a bilayer of ZrSSe (S-Zr-Se from the bottom) on ZrSSe (Se-Zr-S from the bottom) midway between AcB CaB and AcB AbC stacking (stacking order: bottom → top, anions: uppercase) was studied in r²SCAN+rVV10 (remark: not checked against measurements), where its energy relative to AcB CaB stacking equals 12.29 meV per unit cell and its interlayer spacing d (between the facing atomic planes) equals 3.147 Å.